* monoclinic Ti2Ni2SiGe (P21/m), at a pressure of 8 GPa: r²SCAN unit cell dimension a 6.086 Å, unit cell dimension b 3.627 Å, unit cell dimension c 6.955 Å, ρ_calc 6.789 g cm⁻³, average nearest-neighbor distance 2.373 Å, min. Ni–1NN distance 2.257 Å
* rhombohedral Pb5SnZnSe7 (R3m), at a pressure of 6 GPa: r²SCAN unit cell dimension a 4.132 Å, unit cell dimension c 71.33 Å, ρ_calc 8.372 g cm⁻³, average nearest-neighbor distance 2.908 Å, min. Se–1NN distance 2.697 Å, longest Se bond length in the first coordination shell 3.005 Å
* tetragonal YIrSi3 (I4mm): LDA near-Fermi-level density of states (DOS, window half-width ≈ 0.2 eV) 0.293 states/eV per atom
* tetragonal Rb2SrF2I2 (I4/mmm): OFR2 theoretical electronic band gap 4.21 eV
* KMg4PAs2 (P4/mmm), at 1 GPa: r²SCAN CBM effective mass 0.40 m_e
* monoclinic Mg2Zn3Se3Te2 (Cm): PBEsol atomic volume 26.2 Å3/atom
* SrTiV2O8 (P-3m1), +1.2% biaxial strain in the (11-20) plane: PET-OMat-S (machine-learned potential) atomic volume 15.5 Å3/atom
* monoclinic S (C2/c): M05 theoretical electronic band gap 3.68 eV; vs expt.: S (Fddd): band gap 2.65 eV (298 K)
* rhombohedral Ag3AsSe3 (R3c), -1.5% (0001) biaxial strain: r²SCAN theoretical electronic band gap 0.85 eV
* tetragonal CuAlOTe (P4/nmm): HSE06 (remark: doubtful: it includes the strain energy of another functional's geometry) formation enthalpy -1.08 eV atom⁻¹
* triclinic C8H5ClN4 (P-1), biaxially strained by +1% in the (001) plane, cell otherwise fixed: r2SCAN+D3(BJ) (remark: doubtful: a control may not isolate what it is meant to, or may not be quite as described) CBM effective mass 2.38 m_e
* orthorhombic BaPbAsCl (Pmm2): r2SCAN+rVV10 near-Fermi-level density of states (DOS, window half-width ≈ 0.2 eV) 0.206 states/eV per atom
* tetragonal Hg2CdSTe2 (I-4m2): PBEsol formation enthalpy -0.20 eV atom⁻¹
* orthorhombic CrAu5 (Cmmm), uniaxial [010] strain of -1.2%: PBEsol atomic volume 16.9 Å3/atom
* MgHg2Zn3Te6 (Cm): PBEsol hole eff. mass (directional harmonic avg.) 0.128 m_e
* triclinic CsSe3 (P-1): PBEsol CBM effective mass 0.92 m_e
* Y2Sc2BiS3 (Cmmm): PBEsol softest optical mode frequency at q = 0 (negative if unstable) 75.74 cm^-1
* CdGa4As4Se (R3m), +3% uniaxial strain along [11-20], other dimensions held: HSE06 theoretical min. direct gap 0.887 eV, E(ε) − E(0) 7.631 meV per atom, σ_uniaxial (tensile > 0) 3.538 GPa
* trigonal Ni2CuIn2 (P-3m1): PBEsol formation enthalpy -0.08 eV atom⁻¹
* rhombohedral HfZrMoSe6 (R3): TPSS (remark: doubtful) RI at 589 nm 2.305, k (589 nm) 1.959
* rhombohedral HgAg4As2 (R-3m): PBEsol near-Fermi-level density of states (DOS, window half-width ≈ 0.2 eV) 0.292 states/eV per atom
* MnN (I4/mmm), +2% biaxial strain in the (001) plane: LDA magnetization M 0.00 μ_B/atom
* Pd6Te5S (R32): MS1 formation enthalpy -0.37 eV atom⁻¹
* triclinic C2Cl16Si6 (P-1), at a pressure of 1.5 GPa: r2SCAN+D3(BJ) softest optical mode frequency at q = 0 (negative if unstable) 35.56 cm^-1